[harmonic transition-state theory on r²SCAN+rVV10//rev-vdW-DF2] ring scission on Cu(111) (*cyclo[CHCHCHCHCHCHCHCH] → *CHCHCHCHCHCHCHCH) (remark: the same calculation in rev-vdW-DF2 missed its lab check on barriers; only an estimate, as no saddle converged): lg(k_fwd/s⁻¹) at 200 °C = -7.9, lg(k_fwd/s⁻¹) at 300 °C = -4.2, lg(k_fwd/s⁻¹) at 400 °C = -1.6, log10 kr (s⁻¹) for the reverse reaction at 300 °C = 3.7, log10 of the fraction of gas-phase collisions with the surface that lead to reaction at 300 °C = -0.3
[ωB97M-V/C-PCM//B3LYP-D4] aqueous cleavage of the Si-O bond of Si(OSiH3)2(CH3)-OSiH3 (a cluster model of a low-k organosilicate) by water (helped by F⁻), 3 extra explicit H2O, [etchant] = 1 M, associative pathway (remark: this method missed its lab check): Gibbs free energy of the reactant complex relative to the separated reactants at 25 °C = 38.0 kJ/mol, Gibbs free energy of the first transition state (Si-O bond formation) relative to the separated reactants at 25 °C = 73.6 kJ/mol, relative Gibbs energy of the intermediate adduct (25 °C, separated reactants taken as zero) = 67.8 kJ/mol, Gibbs free energy of TS2 (Si–O bond cleavage with H transfer) relative to the separated reactants at 25 °C = 97.4 kJ/mol, free energy of the product complex with respect to the isolated reactants at 25 °C = 27.1 kJ/mol
[r²SCAN] amorphous InGaZnO4 of low density (5.24 g/cm³), Ga atom (neighbours O at 1.83, 1.85 and 1.93 Å; H at 1.57 Å; nearest metal Ga at 2.99 Å; 1.57 Å from the defect) at an O vacancy holding two H (charge 0; as two H on metals; the missing O was bonded to 2 Ga and 1 Zn; nearest metals Zn at 1.7 Å, Ga at 2.0 Å, Ga at 2.7 Å, Zn at 2.8 Å and Zn at 3.5 Å) (remark: such values missed their lab check; a learned potential made the glass; includes a lasting rearrangement of the glass; the sign means little, as η is near 1): ⁷¹Ga NMR quadrupolar coupling parameter C_Q = 17.2 MHz, quadrupolar asymmetry = 0.92
[optB88-vdW//rev-vdW-DF2] the reaction Al(acac)Cl2* → Al(acac)Cl* + Cl* on Al/Sc-terminated Al3Sc(111), acac: acetylacetonate (remark: the same calculation in rev-vdW-DF2 missed its lab check): barrier height from the adsorbed reactant to the transition state = 0.37 eV, Ea,app (from the gas-phase reactant) = -1.67 eV
[r²SCAN] Al replacing Zr in the TiN(001)/m-ZrO2(010)/TiN(001) stack with 5.5 additional O per square nanometre, interface 1, m-ZrO2 side, 3.4 Å from the electrode's surface plane, site bonded to 7 O, 9.2×10¹³ /cm² (remark: one site in one model; the defect moves or rebonds away from this site): ΔN_Bader of the electrode due to the defect (positive for electrons gained) = -0.35, closest-neighbor bond length of the Al atom, to O = 1.75 Å, Bader charge on Al = 2.59 e
[PBE0-D3(BJ)] gas-phase reaction GeMe(OMe)3 → Ge(OMe)3 + Me: bond dissociation enthalpy at 298 K = 327.6 kJ/mol, entropy change of the reaction at 298 K and 1 bar = 156 J/(mol K)
[r²SCAN on HSE06 geometries] hexagonal La2O3 in P-3m1, Al on La's site, charge +1, spin 1/2, about Cs symmetry, nucleus: O with 5 La at 2.67 to 2.80 Å and 4 O at 2.96 to 3.01 Å, with the most spin: ¹⁷O NQCC = -14.0 MHz, Voronoi spin population of the atom = 0.791 electrons
[r²SCAN on HSE06 geometries] alpha-quartz silica in P3221, No. 154, H_i-V_Si associate, charge 0, spin 1/2, about C1 symmetry, nucleus: Si with 4 O at 1.61 to 1.62 Å, 3.11 Å from the atom with the most spin: Voronoi spin population of the atom = 0.000 electrons
[r²SCAN] F_O defect in a-In-Ga-Zn-O with a cation ratio of In:Ga:Zn = 10:1:1, in place of an O atom that had three In neighbors at 2.07, 2.10 and 2.16 Å, Fermi level at the bottom of the conduction band, with 1/2 F2 and 1/2 O2 as references (remark: a learned potential made the glass; not checked against measurements; one site in one model): formation energy in charge state +1 = -1.75 eV
[ωB97M-V without VV10//ωB97X-D3(BJ)] gaseous Cp, name: cyclopentadienyl radical: magnitude of the dipole moment = 0.08 D
[harmonic transition-state theory on rev-vdW-DF2] reaction Ru(Me-amd)2(CO)2* → Ru(Me-amd)2(CO)* + CO* on Ru(0001) precovered with 10.1 H per nm², 1.59 nm² cell, Me-amd: N,N'-dimethylacetamidinate (remark: this method missed its lab check on clean surfaces' barriers; the search may have missed a lower arrangement of the layer; may be too fast, as any rise to the separated fragments isn't counted): lg(k_fwd/s⁻¹) at 200 °C = 9.0, lg(k_fwd/s⁻¹) at 300 °C = 9.5, lg(k_fwd/s⁻¹) at 400 °C = 9.9
[BEEF-vdW on rescaled rev-vdW-DF2 geometries] one O atom filling a single Ti vacancy 5.1 Å beneath the Si/Ti-terminated (210) facet of TiSi, axes b < c < a, O relaxes off the site (remark: the same calculation in rev-vdW-DF2 missed its lab check on pure metals): reaction energy for substituting O for Ti, consuming H2O(g) and releasing H2(g) and Ti(s) = 3.50 eV